First-principles data

| formula | symmetry | theory | E_coh (SOC) [eV per atom] | expt. |
|---|---|---|---|---|
| Hf2WO4(PO4)2 | Pbcn | r²SCAN | 6.48 | - |
| CuPtTaO6 | P42nm | r²SCAN | 5.28 | - |
| WNbCa₂N₅ | Cmc2₁ | r²SCAN | 5.79 | - |
| HfScLiS₄ | Imma | r²SCAN | 5.27 | - |
| OsO₂F₃ | Pc | r²SCAN+rVV10 | 4.32 | - |
| WCr2Si6 | C222 | r²SCAN | 4.94 | - |
| HfSc₂Si₂ | P4/mbm | r²SCAN | 5.40 | - |
| AlIrFeTi | F-43m | r²SCAN | 5.59 | - |
| PtIr₂N₁₀H₃₀Cl₁₀ | C2/m | r²SCAN+rVV10 | 3.46 | - |
| IrNiLa₄ | C2/m | r²SCAN | 4.80 | - |
| platinum disulphide (PtS₂) | Pnma | r²SCAN | 4.04 | PtS2 (P-3m1): cohesive energy 4.25 eV per atom (heats of formation) |
| OsRbCl₂F₆ | Pmmn | r²SCAN+rVV10 | 3.61 | - |
| Ca2OsH6 | Fm-3m | r²SCAN | 3.59 | - |
| HfRbH₂Cl₈ | P-1 | r²SCAN+rVV10 | 3.31 | - |
| PtK₂P₂ | Cmcm | r²SCAN+rVV10 | 3.52 | - |
| CaHfO3 | P4/mbm | r²SCAN | 6.91 | - |